hybrid DFT (HSE06) predicts that cubic F<sub>6</sub>KLaLi<sub>2</sub> (space group #225) has a net magnetization of 0.00 μ_B/atom.

HSEsol predicts that cubic ordered Mg<sub>0.75</sub>Zn<sub>0.25</sub>Te (space group #215) has a net magnetization of 0.00 μ_B/atom.